First-principles data

r²SCAN run on tetragonal In7CuLa2 (space group P4mm), neutral missing In atom (v_In) (site 3 of 5), 30-atom host supercell, chemical potentials taken from the elemental phases finished: formation energy = -0.22 eV
r²SCAN run on cubic Al2RhRu (space group Fm-3m), neutral missing Rh atom (v_Rh), 32-atom host supercell, chemical potentials taken from the elemental phases (remark: doubtful) finished: formation energy = 3.18 eV
DFT-LDA run on rhombohedral GaZn3Nb2 (space group R-3m), neutral Ga on the Nb site (Ga_Nb), 24-atom host supercell, chemical potentials taken from the elemental phases (remark: doubtful: it includes the strain energy of another functional's geometry) finished: formation energy = 1.66 eV
BEEF-vdW run on triclinic ZnCdTe2 (space group P1), neutral missing Zn atom (v_Zn) (site 2 of 4), 32-atom host supercell, chemical potentials taken from the elemental phases (remark: doubtful: it includes the strain energy of another functional's geometry) finished: formation energy = 2.03 eV